Calculated properties

Within r²SCAN, Y2Ni4ZnAs3 (space group P-4m2) is found to have a mean Bader charge (Y) of 1.75 e, a mean Bader charge (Ni) of -0.30 e, a mean Bader charge (Zn) of 0.05 e and a mean Bader charge (As) of -0.78 e.
ScAuBa<sub>2</sub>O<sub>6</sub> (space group R-3m, #166) was studied in r²SCAN + SOC, where its valence spin splitting equals 0.00 meV, its valence spin splitting coefficient α equals 0.00 eV Å, its conduction spin splitting equals 0.00 meV and its conduction spin splitting coefficient α equals 0.00 eV Å.
Within r²SCAN, Al<sub>20</sub>Ti<sub>2</sub>Ca (space group Fd-3m, #227) is found to have an absorption of a small sphere in water (400 to 700 nm) of 9.2 μm²/μm³ and an absorption of a small sphere in water (700 to 1350 nm) of 2.2 μm²/μm³.
KInBrCl (space group P4mm) was studied in r²SCAN+rVV10, where its mean electron effective mass equals 0.33 m_e.
Within r²SCAN, AlPtMn (space group P6<sub>3</sub>/mmc, #194) is found to have a width of hyperbolic range of 0.00 eV and a mean interband ε2 from 800 to 2500 nm of 22.
C22H14Cl2F4N6O2Zn (space group C2) was studied in r²SCAN+rVV10, where its nearest neighbours (N–H) equals 1.02 Å, its nearest neighbours (C–H) equals 1.08 Å, its nearest neighbours (C–O) equals 1.22 Å, its nearest neighbours (C–N) equals 1.32 Å, its nearest neighbours (C–F) equals 1.35 Å and its nearest neighbours (Zn–N) equals 2.05 Å.
FeAgCsCl<sub>6</sub> (space group C2, #5) was studied in r²SCAN+U+rVV10, where its nearest neighbours (Fe–Cl) equals 2.30 Å, its nearest neighbours (Ag–Cl) equals 2.45 Å and its nearest neighbours (Cs–Cl) equals 3.40 Å.
Lu3TaO7 (space group Pnma) was studied in r²SCAN, where its electron mass (along a) equals 1.0 m_e, its electron mass (along b) equals 19 m_e and its electron mass (along c) equals 47 m_e.
Within r²SCAN, FeMn<sub>2</sub>Si (space group F-43m, #216) is found to have a reflectance (450 nm) of 49 %, a reflectance (550 nm) of 53 %, a reflectance (633 nm) of 51 % and a reflectance (650 nm) of 50 %.
MgLi<sub>2</sub>Rb<sub>3</sub>F<sub>9</sub> (space group P-3m1, #164) was studied in r²SCAN, where its calculated band gap equals 0.00 eV.
Within r²SCAN, GaAuMgCa (space group Cmc2<sub>1</sub>, #36) is found to have a volume of 21.4 Å³/atom.
Tl4NpSe4 (space group C2/m) was studied in r²SCAN+rVV10, where its calculated least direct gap equals 0.99 eV and its calculated band gap with spin-orbit coupling equals 0.55 eV.